[rev-vdW-DF2] dissociation of star-shaped C4* into CCC* and C* on Al-terminated Al₃Ti(110), star-C4: three bare carbon atoms around a fourth (remark: not checked against measurements): reaction energy E_rxn, non-interacting separate adsorbates = -0.96 eV
[r²SCAN + Boltzmann transport with a constant mean free path] Ta2NiS5 (Cmcm), r2SCAN structure, axes a < b < c (remark: this method missed its lab check; without dispersion, so weakly bound layers or chains may lie too far apart; its Fermi surface is small, so slight doping could change this greatly; it has a gap, or nearly one, in some functional, so may be no metal; the mean Hall coefficient's sign depends on the scattering that is assumed; the bands' parts of the mean Hall coefficient nearly cancel, so unequal scattering could change even its sign; so anisotropic that a polycrystal's value can lie far from the mean; numerically unsure, as it hardly conducts in one direction): low-field Hall coefficient R_0 for H ∥ a at T = 295 K = 83.2 ×10⁻¹⁰ m³/C, initial slope dρ_H/dB of the ordinary Hall resistivity for B ∥ b at 295 K (negative if electron-like) = 536 ×10⁻¹⁰ m³/C, ordinary Hall coefficient R_0 in the low-field limit (T = 295 K, H ∥ c, negative for electrons) = -800 ×10⁻¹⁰ m³/C, ordinary ⟨R_H⟩ (295 K, B → 0, orientation average) = -60.4 ×10⁻¹⁰ m³/C
[r²SCAN on r²SCAN+rVV10 geometries] substrate-free HfO₂ film with a thickness of 5 cation layers, cut parallel to the (111) plane of the polar Pca21 crystal, polar c axis, 1×2 supercell, 1 F⁻ adsorbed on the positive surface and as many O replaced by F on the negative surface per 90 Å² cell (remark: not checked against measurements; includes the effect of the field from its faces' net charge): slab excess energy over the bulk crystal and isolated HF and H₂O at 0 K, divided by the combined area of both faces = 1.150 J m⁻², ΔE vs. bulk m-phase (P21/c) and free HF and H₂O at 0 K = 384.0 meV per cation, reaction energy ΔE_r of the bare film with HF, releasing H₂O, per pair of charges placed on the faces (negative if exothermic) = -3.950 eV
[r²SCAN+rVV10] antipolar orthorhombic (Pbca) ZrO₂ doped with 6.25 cat.% Al, charge-compensated by oxygen vacancies on 1.56% of the O sites, in-plane cell vectors of the polar phase's (001) plane scaled by +3% biaxial strain, own orientation of lowest energy, one special quasi-random Zr₃₀Al₂O₆₃ cell: V/N_cation = 34.40 Å^3, mean in-plane stress (tensile positive) = 10.6 GPa
[harmonic transition-state theory on rev-vdW-DF2] CHCHCHCHCHCHCCH* fragmentation step giving CHCHCHCHCCH* + C₂H₂* on a θ-CuAl₂(001) slab terminated by Al (remark: this method missed its lab check on barriers; the surface itself rearranges): log10 of the rate constant of the forward reaction in s⁻¹ at 200 °C = -3.1, log10 of the rate constant of the forward reaction in s⁻¹ at 300 °C = -0.1, log10 of the rate constant of the forward reaction in s⁻¹ at 400 °C = 2.0, log10 k_b (s⁻¹ per site, unit coverages) at 300 °C = -0.1
[ωB97X-D3(BJ)] gas-phase reaction Zr(N(CH3)2)4 + Si(NH2)4 → Zr(NHSi(NH2)3)(N(CH3)2)3 + HN(CH3)2, second reactant: a molecular model of an amino group; surface modeled: silicon nitride: H–N internuclear separation for the new bond in the second-listed product = 1.01 Å, Mayer bond order of the second product's new hydrogen–nitrogen bond = 0.98
[RPBE ΔSCF on r²SCAN+rVV10 geometries] (2×2)-O/Ru(0001) (0.25 ML, hcp hollow), C atom (in C2H5; bonded to 2 H and C, and to 2 Ru of the surface) of reacted RuCpEt(CO)2 (split into C7H5O2Ru (on Ru) and C2H5 (on Ru)), 0.99 nm⁻² coverage (remark: not checked against measurements; other products may be lower): core-level C 1s binding-energy shift (relative to C bonded to 2 H, C and Ru in gaseous RuCpEt(CO)2, after adding the adsorbate-free surface's work function) = -0.64 eV
[rev-vdW-DF2//r²SCAN+rVV10] bare TiN(100), reaction iPrOH → C3H7O* + H* (by C-H scission, on the surface's metal atoms; iPrOH = isopropanol), 1.16 nm² cell (remark: not checked against measurements): reaction energy from the separated reactants to the adsorbed products, with the surface annealed = 0.00 eV
[PBE0-D3(BJ)/SMD//B3LYP-D4 with 12 explicit outer waters] the aqueous equilibrium [CoF2(H2O)4]⁺ ⇌ [CoF2(OH)(H2O)3] + H⁺ (remark: the same calculation in ωB97M-V/SMD missed its lab check; the method's mean absolute error on like measurements is 2.2 log units): acid dissociation constant (pKa) at 25 °C = 2.3
[HSE06] InGaZnO4 (P2/m), Mg on Zn's site next to a vacancy of Zn, Ga and Zn ordered in rows, charge -1, spin 1/2, about C1 symmetry, nucleus: Ga with 5 O at 1.87 to 2.15 Å, 1.89 Å from the atom with the most spin (remark: this charge is never the stable one; the isotropic part lacks core polarization): ⁶⁹Ga A-tensor eigenvalue of least magnitude = -94.2 MHz, ⁶⁹Ga A-tensor eigenvalue of intermediate magnitude = -96.0 MHz, gallium-69 hyperfine parameter along the principal axis of strongest coupling = -98.3 MHz
[r²SCAN+rVV10] a 3-layer stack of H-MoTe2 in AbA BcB AbA stacking, sites lettered from the bottom, anions in capitals, doped by two symmetric gates, carriers at 300 K, atoms held fixed (remark: not checked against measurements): fraction of carriers in layer 1 from the bottom at a hole density of 0.3×10¹³ cm⁻² = 0.19, fraction of carriers in layer 2 from the bottom at a hole density of 0.3×10¹³ cm⁻² = 0.62, fraction of carriers in layer 3 from the bottom at a hole density of 0.3×10¹³ cm⁻² = 0.19, fraction of carriers in layer 1 from the bottom at an electron density of 0.3×10¹³ cm⁻² = 0.34, fraction of carriers in layer 2 from the bottom at an electron density of 0.3×10¹³ cm⁻² = 0.32, fraction of carriers in layer 3 from the bottom at an electron density of 0.3×10¹³ cm⁻² = 0.34
[harmonic transition-state theory on optB88-vdW//rev-vdW-DF2] dissociation of adsorbed CH₂CHCC into adsorbed CHCHCC and H on Mo(111) (remark: the same calculation in rev-vdW-DF2 missed its lab check on barriers): log10 of the rate constant of the forward reaction in s⁻¹ at 200 °C = 7.0, log10 of the rate constant of the forward reaction in s⁻¹ at 300 °C = 8.0, log10 of the rate constant of the forward reaction in s⁻¹ at 400 °C = 8.7, log10 k_b (s⁻¹ per site, unit coverages) at 300 °C = 5.0